Cu$_2$ZnSiS$_2$Te$_2$ (C2, #5), arsenic dopant on a sulfur site, 1 in 8 | DFT-LDA (remark: doubtful: it includes the strain energy of another functional's geometry) | substitution energy: 1.5 eV
Ba$_2$SrPd$_4$Sn$_3$ (P-4m2, #115), neutral palladium vacancy (site 3 of 3), 30-atom cell, from the pure elements | DFT (PBEsol) | E$_f$: 1.0 eV